compound; symmetry; system; functional; surface energy [J m⁻²]
Na3K3Ge4O; #186; (10-11) surface plane; r²SCAN; 0.28
Y3Bi13O24; R3; (0001) surface; r²SCAN; 0.58